{"compound": "bare RuAl(110)", "system": "surface Ru atom (bonded to 6 Al and 4 Ru, and to N of the adsorbate; 0.2 Å above the adsorbate-free surface's top heavy atom) beside intact adsorbed MeNH2, coverage 1.00 per nm²", "method": "PBEsol ΔSCF on r2SCAN+rVV10 geometries", "remark": "its lab check passed, but had no case like this", "core-level Ru 3d5/2 binding-energy shift (relative to the substrate's own line) [eV]": 0.23}